L12 Ni3Ge (Pm-3m) (r2SCAN structure) was studied in r2SCAN + Boltzmann transport with a constant mean free path (remark: not checked against measurements), where its transverse orbital magnetoresistance Δρ/ρ (averaged over three axes, with field times mean free path at 100 T nm) equals 0.79 %, its transverse orbital magnetoresistance Δρ/ρ (averaged over three axes, with field times mean free path at 1000 T nm) equals 33 %, its longitudinal orbital magnetoresistance Δρ/ρ (averaged over three axes, with field times mean free path at 100 T nm) equals 0.12 % and its longitudinal orbital magnetoresistance Δρ/ρ (averaged over three axes, with field times mean free path at 1000 T nm) equals 2.1 %.
Within PBEsol + Boltzmann transport with a constant mean free path, LuSn2 (Cmcm) (r2SCAN structure, axes c < a < b) (remark: not checked against measurements) is found to have a transverse orbital magnetoresistance Δρ/ρ (averaged over three axes, with field times mean free path at 100 T nm) of 2.1 %, a transverse orbital magnetoresistance Δρ/ρ (averaged over three axes, with field times mean free path at 1000 T nm) of 49 %, a longitudinal orbital magnetoresistance Δρ/ρ (averaged over three axes, with field times mean free path at 100 T nm) of 1.1 % and a longitudinal orbital magnetoresistance Δρ/ρ (averaged over three axes, with field times mean free path at 1000 T nm) of 23 %.
SrPdSi (P213) (r2SCAN structure) was studied in r2SCAN + spin-orbit coupling + Boltzmann transport with a constant mean free path (remark: not checked against measurements), where its transverse orbital magnetoresistance Δρ/ρ (averaged over three axes, with field times mean free path at 100 T nm) equals 1.2 %, its transverse orbital magnetoresistance Δρ/ρ (averaged over three axes, with field times mean free path at 1000 T nm) equals 46 %, its longitudinal orbital magnetoresistance Δρ/ρ (averaged over three axes, with field times mean free path at 100 T nm) equals 0.33 % and its longitudinal orbital magnetoresistance Δρ/ρ (averaged over three axes, with field times mean free path at 1000 T nm) equals 5.0 %.
Within HSE06 + Boltzmann transport with a constant mean free path, ScPdSi (Pnma) (r2SCAN structure, axes b < a < c) (remark: not checked against measurements) is found to have a transverse orbital magnetoresistance Δρ/ρ (averaged over three axes, with field times mean free path at 100 T nm) of 1.2 %, a transverse orbital magnetoresistance Δρ/ρ (averaged over three axes, with field times mean free path at 1000 T nm) of 40 %, a longitudinal orbital magnetoresistance Δρ/ρ (averaged over three axes, with field times mean free path at 100 T nm) of 0.66 % and a longitudinal orbital magnetoresistance Δρ/ρ (averaged over three axes, with field times mean free path at 1000 T nm) of 18 %.
Li4Ba3Sn8 (No. 12) (r2SCAN-optimized geometry with lattice parameters b < c < a) was studied in HSE06 + Boltzmann transport with a constant mean free path (remark: not checked against measurements), where its transverse orbital magnetoresistance Δρ/ρ (averaged over three axes, with field times mean free path at 100 T nm) equals 2.6 %, its transverse orbital magnetoresistance Δρ/ρ (averaged over three axes, with field times mean free path at 1000 T nm) equals 98 %, its longitudinal orbital magnetoresistance Δρ/ρ (averaged over three axes, with field times mean free path at 100 T nm) equals 1.0 % and its longitudinal orbital magnetoresistance Δρ/ρ (averaged over three axes, with field times mean free path at 1000 T nm) equals 20 %.
Within LAK + Boltzmann transport with a constant mean free path, Ti2Cu (No. 139) (r²SCAN geometry) (remark: not checked against measurements) is found to have a transverse orbital magnetoresistance Δρ/ρ (averaged over three axes, with field times mean free path at 100 T nm) of 0.58 %, a transverse orbital magnetoresistance Δρ/ρ (averaged over three axes, with field times mean free path at 1000 T nm) of 24 %, a longitudinal orbital magnetoresistance Δρ/ρ (averaged over three axes, with field times mean free path at 100 T nm) of 0.39 % and a longitudinal orbital magnetoresistance Δρ/ρ (averaged over three axes, with field times mean free path at 1000 T nm) of 13 %.
CsHg (No. 2) (r2SCAN-relaxed structure, a < b < c) was studied in r2SCAN + spin-orbit coupling + Boltzmann transport with a constant mean free path (remark: not checked against measurements), where its transverse orbital magnetoresistance Δρ/ρ (averaged over three axes, with field times mean free path at 100 T nm) equals 1.9 %, its transverse orbital magnetoresistance Δρ/ρ (averaged over three axes, with field times mean free path at 1000 T nm) equals 58 %, its longitudinal orbital magnetoresistance Δρ/ρ (averaged over three axes, with field times mean free path at 100 T nm) equals 0.95 % and its longitudinal orbital magnetoresistance Δρ/ρ (averaged over three axes, with field times mean free path at 1000 T nm) equals 23 %.
Within PBEsol + Boltzmann transport with a constant mean free path, NiB (Cmcm) (r2SCAN structure, axes a < c < b) (remark: not checked against measurements) is found to have a transverse orbital magnetoresistance Δρ/ρ (averaged over three axes, with field times mean free path at 100 T nm) of 0.77 %, a transverse orbital magnetoresistance Δρ/ρ (averaged over three axes, with field times mean free path at 1000 T nm) of 20 %, a longitudinal orbital magnetoresistance Δρ/ρ (averaged over three axes, with field times mean free path at 100 T nm) of 0.69 % and a longitudinal orbital magnetoresistance Δρ/ρ (averaged over three axes, with field times mean free path at 1000 T nm) of 13 %.